Simulation summary

Ca3In2As4(110) (Pnnm), top layer As, then In, Ca and As, from the bulk band edges by HSE06 -> electron affinity 3.7 eV
MnPO4(101) (Pnma), top layer 2 O, then O, from the bulk band edges by r²SCAN+U -> electron affinity 6.6 eV
ZnGaON(110) (Pca21), top layer ZnO, then ZnO, from the bulk band edges by r²SCAN -> electron affinity 4.2 eV
BaCuTaS4(111) (P21/m), top layer CuS, then S and S, from the bulk band edges by HSE06 -> electron affinity 3.7 eV
antarcticite (CaCl2·6H2O), (10-11) surface plane, top layer H, then O (out of HO2), H and Cl, from the bulk band edges by r²SCAN+rVV10 -> electron affinity 1.9 eV
SrAgSeF(101) (P4/nmm), top layer Sr, then AgF, from the bulk band edges by r²SCAN -> electron affinity 1.9 eV
C3H6N7NaO2 (C2/c), (11-2) surface, ending in H (out of CH2NO2) over N (out of HN2), N, C (out of CN2), CN, 2 N (out of CN2), HN (out of HN2), CNO (out of CH2NO2), Na2H5 (out of Na2H6), CH2NO2, HN2, N, CN2, CN, CN, CN2, N, HN2, CH2NO2 and Na2H6, from the bulk band edges by HSE06 -> electron affinity 2.1 eV
Cd3BeTe4(102) (I-42m), top layer Te, then Cd3BeTe2, from the bulk band edges by HSE06 -> electron affinity 3.6 eV
rhombohedral AlF3(0001), top layer half a layer of F, then Al, from the bulk band edges by HSE06 -> electron affinity 3.8 eV
La5O2NS4 (C2/m), (001) surface, ending in half a plane of S over S and La, from the bulk band edges by r²SCAN -> electron affinity 3.9 eV
NiPSe3(130) (C2/m), top layer 2 Se, then Se, from the bulk band edges by r²SCAN+rVV10 -> electron affinity 4.6 eV
CaSn2O3 (Pnma), (010) surface, ending in Sn over O, from the bulk band edges by r²SCAN+rVV10 -> electron affinity 3.3 eV
KSmF4(102) (Pnma), top layer F, then KF, from the bulk band edges by HSE06 (remark: 4f levels left out) -> electron affinity -0.6 eV
CuInSeS(010) (Cc), top layer CuS, then In, from the bulk band edges by HSE06 -> electron affinity 4.7 eV
La2MgRuO6(10-11) (R-3), top layer O, then LaO, O and Ru, from the bulk band edges by r²SCAN -> electron affinity 3.1 eV
Ca6ZrSe8(110) (Fm-3m), top layer half a layer of Se, then half a layer of Ca, half a layer of Se and Ca2ZrSe4, from the bulk band edges by r²SCAN+rVV10 -> electron affinity 3.2 eV
NaPrTe2(100) (Fd-3m), top layer NaPrTe2, then NaPrTe2, from the bulk band edges by r²SCAN+rVV10 (remark: 4f levels left out) -> electron affinity 3.7 eV
Sr3Al4O9(001) (P-1), top layer Al, then 3 O, from the bulk band edges by r²SCAN -> electron affinity 1.5 eV
wolframite-type ScTaO4(011) (P2/c), top layer O, then Sc, from the bulk band edges by HSE06 -> electron affinity 1.3 eV
Mg6HfS8(210) (Fm-3m), top layer Mg2HfS4, then Mg4S4, from the bulk band edges by HSE06 -> electron affinity 3.1 eV
Rb3NpO4(OH)2·H2O (P21/c), (011) surface, ending in RbO over half a plane of H and H, from the bulk band edges by HSE06 -> electron affinity 2.2 eV
vendidaite (Al2(SO4)(OH)3Cl·6H2O), (11-1) surface plane, top layer O (out of OH2), then H, 2 H (out of OH2) and H, from the bulk band edges by HSE06 -> electron affinity 1.4 eV
InGeTaS5(1-11) (P-1), top layer S, then 2 S, from the bulk band edges by r²SCAN -> electron affinity 5.4 eV
Cu2GaBSe4(101) (I-4), top layer Cu, then Se, from the bulk band edges by r²SCAN -> electron affinity 3.7 eV